Computed values

## clean Mo(110), ordered monolayer of C6H6O (R-OH → RO* + ½ H2, R = phenyl), surface density 3.58 molecules per nm², 1 in each cell
BEEF-vdW on rev-vdW-DF2 geometries results
remark: this kind of calculation missed its lab check; such changes were mostly too negative; a ring has leant over, and binds through its carbons
change in work function on coating: -1.04 eV

## hydroxylated rutile SnO2(110), with 4.7 terminal OH and 4.7 bridging OH per nm², ordered monolayer of the silanetriol C10H7F17O3Si (O-H* + R-Si(OH)3 → O-Si(OH)2R* + H2O, R = 1H,1H,2H,2H-perfluorodecyl), surface density 3.11 molecules per nm², 2 in each cell
rev-vdW-DF2 results
remark: this kind of calculation missed its lab check; sensitive to the slab's thickness; such changes were mostly too negative; the silanes aren't cross-linked
change in work function on coating (the step in the vacuum level, with no band bending): 1.04 eV